Calculated properties

Within HSE06 ΔSCF on r²SCAN geometries, a Ga atom (neighbours O at 1.88, 1.93, 1.95, 1.98 and 2.06 Å; nearest metal Ga at 2.93 Å) in amorphous oxide of In and Ga in the atomic ratio 1:1 (quenched sample no. 8, free of defects) (remark: not checked against measurements; a learned potential made the glass) is found to have a core-level Ga 2p binding-energy shift (relative to its element's mean in the defect-free film) of -0.41 eV.
Within LAK ΔSCF on r²SCAN geometries, a Ga atom (with a share of the trapped electrons; neighbours O at 1.97, 1.97, 2.04 and 2.08 Å; nearest metal Ga at 2.44 Å; 2.24 Å from the defect) at interstitial H (charge -1; as a hydroxyl; nearest metals Ga at 2.2 Å, Zn at 2.5 Å, Ga at 2.5 Å, Ga at 2.7 Å and Ga at 3.1 Å) in amorphous Ga-Zn oxide (Ga:Zn = 5:1) (remark: not checked against measurements; a learned potential made the glass; metals trap two of the electrons; includes a lasting rearrangement of the glass; without the cell's charged background, about 0.2 eV higher per unit of positive charge) is found to have a core-level Ga 2p binding-energy shift (relative to its element's mean in the defect-free film) of -0.52 eV.
A Ga atom (neighbours O at 1.79, 1.84, 1.88 and 1.90 Å; nearest metal Zn at 2.89 Å; 2.29 Å from the defect) at interstitial H (charge +1; as a hydroxyl; nearest metals Ga at 2.3 Å, Zn at 2.4 Å, Ga at 2.5 Å, Ga at 2.5 Å and Zn at 2.6 Å) in amorphous oxide of Ga and Zn in the atomic ratio 2:1 was studied in HSE06 ΔSCF on r²SCAN geometries (remark: not checked against measurements; a learned potential made the glass; without the cell's charged background, about 0.2 eV higher per unit of positive charge), where its core-level Ga 2p binding-energy shift (relative to its element's mean in the defect-free film) equals 0.22 eV.
A Ga atom (bonded to 4 O at 1.83 to 1.90 Å; 3.0 Å from the defect's centre; 3.5 Å into the amorphous InGaZn4O7 from the interface) at an O vacancy (charge +2; 1.0 Å into the amorphous InGaZn4O7 from the interface) in a stack of a-Al$_{2}$O$_{3}$/a-InGaZn$_{4}$O$_{7}$ stack was studied in r²SCAN ΔSCF on HSE06 geometries (remark: atoms' shifts narrowly missed their lab check; one small model of the interface; includes a wider rearrangement of the stack), where its core-level Ga 2p binding-energy shift (relative to the same atom without the defect) equals -0.01 eV.